First-principles data

AlAsGaP (space group Pmm2, No. 25) | r2SCAN meta-GGA | calculated largest gap near EF: 1.564 eV | calculated HOMO-LUMO gap: 1.564 eV